formula	symmetry	functional	result
MgZnZrO4	Imma	r2SCAN	elastic constant (C44) 97.1 GPa; elastic constant (C55) 83.2 GPa; elastic constant (C66) 55.3 GPa
orthorhombic Mo-Rh-Pt compound Mo2RhPt	Pmm2, orthorhombic	r2SCAN	elastic constant (C44) 152 GPa; elastic constant (C55) 137 GPa; elastic constant (C66) 144 GPa
monoclinic cesium tetraiodocadmate	P21/m, monoclinic	r2SCAN+rVV10	elastic constant (C44) 4.8 GPa; elastic constant (C55) 6.2 GPa; elastic constant (C66) 1.6 GPa; elastic constant (C15) 4.5 GPa; elastic constant (C25) -0.6 GPa; elastic constant (C35) -2.9 GPa
LiNd2HO3	Immm	r2SCAN	elastic constant (C44) 101 GPa; elastic constant (C55) 79.8 GPa; elastic constant (C66) 81.2 GPa
orthorhombic La-Pd-Au compound LaPd2Au3	Imm2, orthorhombic	r2SCAN	elastic constant (C44) 54.2 GPa; elastic constant (C55) 55.7 GPa; elastic constant (C66) 29.5 GPa
Rb2NaMn3F12	P-1	r2SCAN+U	elastic constant (C11) 54.6 GPa; elastic constant (C12) 17.8 GPa; elastic constant (C13) 21.4 GPa; elastic constant (C22) 76.4 GPa; elastic constant (C23) 23.7 GPa; elastic constant (C33) 65.4 GPa
Pd2GeSi	P21/m	r2SCAN	elastic constant (C11) 225 GPa; elastic constant (C12) 125 GPa; elastic constant (C13) 102 GPa; elastic constant (C22) 171 GPa; elastic constant (C23) 130 GPa; elastic constant (C33) 214 GPa
V2Ga3	P4/m	r2SCAN	elastic constant (C11) 224 GPa; elastic constant (C12) 72.8 GPa; elastic constant (C13) 72.1 GPa; elastic constant (C33) 227 GPa; elastic constant (C44) 94.1 GPa; elastic constant (C66) 71.6 GPa
monoclinic manganese tantalum selenide (Mn2TaSe6)	C2/m, monoclinic	r2SCAN+rVV10	elastic constant (C44) 27.6 GPa; elastic constant (C55) 19.1 GPa; elastic constant (C66) 24.0 GPa; elastic constant (C15) 5.7 GPa; elastic constant (C25) 4.5 GPa; elastic constant (C35) 20.4 GPa
orthorhombic Sc4SiCBi	Cmcm, orthorhombic	r2SCAN	elastic constant (C11) 173 GPa; elastic constant (C12) 35.3 GPa; elastic constant (C13) 52.8 GPa; elastic constant (C22) 187 GPa; elastic constant (C23) 36.9 GPa; elastic constant (C33) 172 GPa
monoclinic lanthanum scandium hafnium arsenide (La2ScHfAs4)	P2/m, monoclinic	r2SCAN	elastic constant (C44) 71.7 GPa; elastic constant (C55) 71.1 GPa; elastic constant (C66) 54.0 GPa; elastic constant (C15) -22.5 GPa; elastic constant (C25) 22.3 GPa; elastic constant (C35) -0.6 GPa
tetragonal La-Mg-Rh compound LaMg4Rh2	P42/mnm, tetragonal	r2SCAN	elastic constant (C11) 96.2 GPa; elastic constant (C12) 40.3 GPa; elastic constant (C13) 66.4 GPa; elastic constant (C33) 86.3 GPa; elastic constant (C44) 36.3 GPa; elastic constant (C66) 35.6 GPa